Computed values

Sb on Si's site with added H near the interface of nitrided SiO2 on the polar faces of 4H-SiC, 3.1 Å into the 4H-SiC from interface 1 (4H-SiC Si face (0001), SiO$_{2}$ nitrided) by HSE06 hybrid DFT (remark: one site in one model; its depth differs with its charge; not checked against measurements) => binding energy (positive if bound) relative to interstitial H 4.9 Å into the 4H-SiC, Fermi level at the VBM of 4H-SiC 1.22 eV, dissociation energy to interstitial H 4.9 Å inside the 4H-SiC, Fermi level at the middle of the 4H-SiC band gap 2.16 eV, H binding energy, interstitial reference 4.9 Å into the 4H-SiC (positive = bound), n-type limit with E$_{F}$ at the 4H-SiC CBM 2.36 eV